DFT results

With DFT-r2SCAN, we obtain for orthorhombic CeCr₂B₆ (Immm, orthorhombic) a crystal density of 6.19 g cm⁻³, an energy above the lowest-energy combination of other phases of -26 meV atom⁻¹, an atomisation energy per atom of 5.93 eV/atom and a DOS(E_F) of 0.32 per eV per atom. Calculations on cubic Y₂RuGa₆ (Fm3̄m, cubic) with rev-vdW-DF2 yield a crystal density of 6.95 g cm⁻³, an energy above the lowest-energy combination of other phases of 22 meV atom⁻¹ and a DOS(E_F) of 0.54 per eV per atom. Measurements on Cs2TiF6 (P-3m1) find a density of 4.1 g/cm³. Calculations on Cs2TiF6 (P-3m1) with r2SCAN+rVV10 yield a crystal density of 4.44 g cm⁻³, an energy above the lowest-energy combination of other phases of -54 meV atom⁻¹ and an atomisation energy per atom of 4.91 eV/atom. Calculations on orthorhombic BaCu₂Te₂ (Pnma, orthorhombic) with DFT-r2SCAN yield a crystal density of 6.67 g cm⁻³, an energy above the lowest-energy combination of other phases of 28 meV atom⁻¹ and an atomisation energy per atom of 3.74 eV/atom.